[r2SCAN+rVV10] orthorhombic antipolar Hf0.25Zr0.75O2 (space group No. 61, Pbca) containing calcium on 6.25% of its cation sites and charge-balancing oxygen vacancies on 3.12% of its O sites, fully relaxed, single Zr23Hf7Ca2O62 SQS: mean Bader charge of Ca = 1.59 e, mean Bader charge of Zr = 2.68 e, mean Bader charge of Hf = 2.72 e, mean Bader charge of O = -1.35 e